First-principles data

Task: estimate the HSE06 hybrid DFT result for Y15TaIr12Au4 (I4mm).
Answer: mean density of states in a window of roughly ±0.4 eV centred on E_F 0.444 states/eV per atom